When Pd3Au2Cd [C2/m] is calculated with r2SCAN, the net spin moment is 0.00 Bohr magnetons per atom.

When Ca2AgNi2V2O8(AsO4) [Ibca] is calculated with r2SCAN+U, the mean atomic volume is 11.9 Å³ per atom.

When Ba$_{2}$Fe$_{2}$GeO$_{7}$ [P2$_{1}$] is calculated with r2SCAN+U, the elastic shear modulus is 34 GPa and the Young's modulus E is 90 GPa.

We ran HSE06 on NaBa$_{2}$WO$_{4}$N [P4mm] and found that its computed E$_{g}$ is 2.87 eV.

We ran r2SCAN on Mg$_{3}$Ga$_{2}$Al$_{2}$B$_{8}$ [P$\bar{3}$m1] and found that its mean atomic volume is 10.7 Å³ per atom.

When YInBi$_{2}$ [P2$_{1}$/m] is calculated with r2SCAN+rVV10, the computed E$_{g}$ is 0.00 eV.

When CaGe$_{5}$P$_{6}$Se$_{17}$S [Pc] is calculated with r2SCAN+rVV10, the calculated density is 4.35 g/cm³, the E$_{hull}$ (compound itself excluded from the hull) is 51 meV/atom and the energy of cohesion is 3.41 eV atom⁻¹.

We ran r2SCAN, for the best-conducting or the mean polarisation on YMg3Hf12C4N12 [Im-3m] and found that its lowest plasmon energy for the electric field along the most conductive direction or averaged over directions is 2.02 eV.

We ran strained cells' stresses (r2SCAN) on lead(II,IV) oxide [P4$_{2}$/mbc] and found that its longitudinal modulus used as AMSET input is 61 GPa.

When BiSiSe$_{3}$ [R$\bar{3}$] (temperature: 600, bands: hse06, carriers: electrons, doping: 19) is calculated with perturbation theory (r2SCAN), the high-frequency dielectric constant used as input to AMSET is 9.6.

When Ra$_{2}$PbTiO$_{6}$ [Fm$\bar{3}$m] is calculated with r2SCAN, the energy separation to the next conduction band at the CBM is 1.90 eV, the closest approach in energy of the top valence band to the next lower band around the VBM is 0.00 eV, the minimum eigenvalue of the hole effective-mass tensor is 2.08 m_e, the effective hole mass m$_{h}$* along the direction of largest mass is 2.08 m_e, the splitting between the spin-up and spin-down valence band maxima is 0.00 eV and the splitting between the top two valence bands at the VBM is 0.00 eV.

When Ta$_{4}$GeC$_{3}$ [P6$_{3}$/mmc] is calculated with HSE06, the computed E$_{g}$ is 0.00 eV.

When orthorhombic calcium hafnate is calculated with r2SCAN with independent particles and HSE06's gap, the Abbe number is 45.2, the spread of the absorption onset energy E$_{onset}$ between polarisations is 0.12 eV, the independent-particle electronic dielectric constant is 3.82 and the linear absorption coefficient at a wavelength of 589 nm is 0.00 per μm.

When SrMg$_{2}$InGaN$_{4}$ [P4$_{2}$/m] is calculated with r2SCAN, the compression modulus is 119 GPa.

When Li$_{16}$Hf$_{8}$WMo$_{7}$O$_{48}$ [P1] is calculated with r2SCAN+U, the elastic shear modulus is 48 GPa and the Young's modulus E is 120 GPa.

We ran r2SCAN with the coupling to phonons on Sr$_{4}$CdSi$_{7}$ [P$\bar{6}$m2] (spin-orbit: if heavy) and found that its Sommerfeld coefficient γ (r2SCAN, SOC-corrected where applicable) is 19.28 mJ/(mol K²).